Task: estimate the DFT-r2SCAN result for GaAgZr$_{2}$ [P4/mmm].
Answer: lowest ω$_{opt}$(Γ) (< 0 if imaginary) 104.1 1/cm